In experiments on AlNbO4 (C2/m), the static permittivity is 12 (ceramic, at microwave frequency). r2SCAN+D3(BJ)-ATM predicts that AlNbO4 [Pbcn] has a static dielectric constant of 70.6.